Compound; System; Theory; Remark; Harmonic wavenumber of the highest localised defect vibration (host immobilised) [1/cm]; Bader partial charge on that nitrogen [e]
N_O in a-InGaZnO4; charge -1, as a nitride ion, with N bonded to Ga at 1.91 Å, Zn at 1.92 Å, Ga at 1.94 Å, In at 2.18 Å; r2SCAN; a learned potential made the glass; 713; -1.60